Calculated properties

ZrSnS2Te2 (No. 6); r²SCAN+D3(BJ); density of states within about 0.2 eV of the Fermi level 0.256 states/eV per atom
Co3Pt2Ni4 (No. 12); r²SCAN; density of states within about 0.2 eV of the Fermi level 0.950 states/eV per atom; spin polarisation near the Fermi level -71.50 %; largest spin moment on one atom 1.976 μB
AgAl3 (No. 59), (100)-oriented surface, thickness t = 8.7 Å; GGA-PBEsol; density of states within about 0.2 eV of the Fermi level 0.380 states/eV per atom
MgHf2Zr (No. 99), (110)-oriented surface, thickness t = 6.6 Å; SCAN+rVV10; density of states within about 0.2 eV of the Fermi level 1.250 states/eV per atom
Sc4Cu2ZnAl (No. 166), (11-20)-oriented surface, thickness t = 9.3 Å; HSE; density of states within about 0.2 eV of the Fermi level 0.652 states/eV per atom
NbSiSb (No. 129), (101)-oriented surface, thickness t = 6.6 Å; GGA-PBEsol; density of states within about 0.2 eV of the Fermi level 0.822 states/eV per atom
ScHfZn2 (Fm-3m), (110) surface, 6.9 Å film; HSE; density of states within about 0.2 eV of the Fermi level 0.680 states/eV per atom
Ba3TcO6 (No. 12), (010)-oriented surface, thickness t = 9.0 Å; GGA-PBEsol; density of states within about 0.2 eV of the Fermi level 0.608 states/eV per atom
Zr2Ni4ZnAl (No. 164), (10-10)-oriented surface, thickness t = 14.1 Å; HSE; density of states within about 0.2 eV of the Fermi level 0.459 states/eV per atom
MoNi3 (No. 59), (001)-oriented surface, thickness t = 4.4 Å; GGA-PBEsol; density of states within about 0.2 eV of the Fermi level 0.773 states/eV per atom
Ti2TaSi6 (C222), (001) surface, 13.1 Å film; HSE; density of states within about 0.2 eV of the Fermi level 0.402 states/eV per atom
MgLa3Al2 (No. 164), (10-10)-oriented surface, thickness t = 9.3 Å; GGA-PBEsol; density of states within about 0.2 eV of the Fermi level 0.779 states/eV per atom
Ta3NbMo2 (P4/mmm); r²SCAN+SOC; density of states within about 0.2 eV of the Fermi level 0.931 states/eV per atom
Ni4Al (No. 74); PBEsol+SOC; density of states within about 0.2 eV of the Fermi level 1.094 states/eV per atom; largest spin moment on one atom 0.158 μB; largest orbital moment on one atom, in size 0.011 μB
Hf3Ru2Ir (No. 123); rev-vdW-DF2; density of states within about 0.2 eV of the Fermi level 0.516 states/eV per atom
PtNiGa (No. 12); r²SCAN; density of states within about 0.2 eV of the Fermi level 0.432 states/eV per atom